DFT results

| compound | space group | method | calculated min. direct gap [eV] | expt. |
|---|---|---|---|---|
| WO3 | Pm-3m | mBJ | 3.008 | WO3 (P21/c): smallest direct gap = 3.5 eV (direct optical gap, photoelectrochemical) |